DFT results

According to r²SCAN, a neutral tantalum vacancy (site 1 of 2) in Ti2CrTa3C6 (C2/m, monoclinic) (periodic cell with 24 atoms) has a density of states within about 0.4 eV of the Fermi level of 0.281 states/eV per atom, a spin polarisation near the Fermi level of 29.40 %, a net spin moment of the cell of 3.169 μB and a largest spin moment on one atom of 1.956 μB. According to HSE06, a neutral lanthanum vacancy (next to 3 Au, 1 La and 12 Ni) in La3Ni8Au (Cm, monoclinic) (periodic cell with 36 atoms) (remark: doubtful: a label or description may not fit the structure that was computed) has a density of states within about 0.4 eV of the Fermi level of 0.472 states/eV per atom.